formula	symmetry	case	theory	remark	result
AlLi6Cl9	P-31m	-	r2SCAN+rVV10	-	V/N 18 Å³/atom
Rh2ZrS5	P-1	-	r2SCAN+rVV10	-	enthalpy of formation -1.0 eV per atom
Mn5Fe2S8	Aea2	-	r2SCAN	-	largest atom-resolved magnetic moment 4.07 μ_B; magnetisation μ0M 0.55 T; energy by which FM order is favored over the best competing order -342 meV per magnetic atom
Os3La2NaO11	Pn-3	-	r2SCAN	-	V/N 13 Å³/atom
Ni3Fe2MgSb3	I-4m2	-	r2SCAN	-	net spin moment 0.0 Bohr magnetons per atom
CrIr2Ag	C2/m	-	r2SCAN	-	enthalpy of formation -0.1 eV per atom
Co2Ni4B	C2/m	-	r2SCAN	-	calculated density 8.77 g cm⁻³; energy above the convex hull of competing phases 62 meV atom⁻¹; E_coh 4.98 eV per atom; total density of states (TDOS) at EF 0.79 per eV per atom
Ag2NbO3	P-3	-	r2SCAN	-	calculated density 6.85 g cm⁻³; energy above the convex hull of competing phases 45 meV atom⁻¹; E_coh 5.15 eV per atom; total density of states (TDOS) at EF 0.04 per eV per atom
Y3SiN4H	P6_3mc	-	r2SCAN	-	net spin moment 0.0 Bohr magnetons per atom
CuAl2PN4	Pc	(010) surface	r2SCAN	-	surface energy 1.7 J m-2
GaNb6Ca	Cmcm	-	r2SCAN	-	enthalpy of formation -0.1 eV per atom
GaHgF5	C2/c	-	r2SCAN+rVV10	-	V/N 13 Å³/atom
Mn3SiSe5	P2_1/c	-	r2SCAN+rVV10	-	net spin moment 0.0 Bohr magnetons per atom
FeTc3Th2	C2/m	no spin	r2SCAN	-	enthalpy of formation 0.0 eV per atom
MnRe2V	Fm-3m	-	r2SCAN	-	calculated density 14.48 g cm⁻³; energy above the convex hull of competing phases 92 meV atom⁻¹; E_coh 5.89 eV per atom; total density of states (TDOS) at EF 0.61 per eV per atom
Bi2VLu	P2_1/m	-	r2SCAN+rVV10	-	net spin moment 0.0 Bohr magnetons per atom
CrVPO4N	C2	-	r2SCAN	-	enthalpy of formation -2.0 eV per atom
Mn2BeTeF4	P-4	-	r2SCAN+U	-	calculated density 3.18 g cm⁻³; energy above the convex hull of competing phases 118 meV atom⁻¹
Al3Pt2V	R-3m	-	r2SCAN	-	largest atom-resolved magnetic moment 2.17 μ_B; magnetisation μ0M 0.17 T; abs(P(EF)) 22 %; energy by which FM order is favored over the best competing order -18 meV per magnetic atom
Nb8Ge	Fmmm	-	r2SCAN	the crystal is unstable	energy released on H2 uptake 1.59 eV per molecule
BaSrIn4	Imm2	-	r2SCAN	-	enthalpy of formation -0.6 eV per atom
BeSi2O5	Aem2	-	r2SCAN+rVV10	-	net spin moment 0.0 Bohr magnetons per atom
Ru2P2Se	P21	-	r2SCAN+rVV10	the magnetic order is undecided	net spin moment 0.0 Bohr magnetons per atom
Ca3LaNi2Co2N4	P-4	-	r2SCAN	-	calculated VBM–CBM gap 0.0 eV